Simulation summary

AcGa3(BO3)4 [R32] | r²SCAN shifted to the HSE06 gap | direct optical absorption onset E_onset at 1 μm⁻¹ 6.78 eV | calculated onset energy in excess of the band gap Eg 0.54 eV | direct optical absorption onset E_onset at 10 μm⁻¹ 7.59 eV | linear absorption coefficient (direct transitions, 589 nm) 0.00 per μm | ideal solar cell efficiency for a 0.5 μm thick absorber with direct absorption only 0.0 %
Ir2CuSn4 [R-3m], 193Ir Mössbauer spectrum | r2SCAN meta-GGA | Ir Mössbauer shift δ (w.r.t. Ir metal) 0.07 mm/s